Computed values

Task: estimate the r2SCAN on HSE06 geometries result for lithium incorporated on the aluminum sublattice next to silicon incorporated on the aluminum sublattice in AlN (aluminum nitride) (charge 0, spin 1/2, about C1 symmetry, nucleus: Al with 4 N at 1.87 to 1.91 Å, 1.89 Å from the atom with the most spin, the higher in isotropic coupling's size of 2 such).
Answer: ²⁷Al C_Q 4.85 MHz and atomic spin population (Voronoi partitioning) -0.004 electrons